DFT results

DFT-PBEsol run on Pt1 Si2 Ti1(100) (Pmn21, No. 31), 4.0 Å film finished: surface energy σ = 1.36 J m⁻²
DFT-PBE run on Ga2 Rh1 Ru1(110) (Fm-3m, No. 225), 4.2 Å film (remark: doubtful: it includes the strain energy of another functional's geometry) finished: surface energy σ = 1.68 J m⁻²
DFT (LDA) run on Br1 Na1 O3(001) (P213, No. 198), 13.3 Å film (remark: doubtful: it includes the strain energy of another functional's geometry) finished: surface energy σ = 0.31 J m⁻²
DFT-PBE run on rock-salt YAs (Fm-3m), (001) surface, 17.5 Å film finished: surface energy σ = 0.65 J m⁻²
DFT-PBEsol run on Al1 F5 Fe1(100) (Immm, No. 71), 5.4 Å film finished: surface energy σ = 0.76 J m⁻²
PET-OMAD-S (machine-learned potential) run on ordered AlP0.5As0.25Sb0.25(11-20) (R3m, No. 160), 10.0 Å film finished: surface energy σ = 0.74 J m⁻²
vdW-DF-cx run on SnSi2 (I4/mmm), (110) surface, 4.7 Å film finished: surface energy σ = 0.68 J m⁻²
DFT-PBEsol run on Nb3 S4(0001) (P63/m, No. 176), 8.4 Å film finished: surface energy σ = 1.29 J m⁻²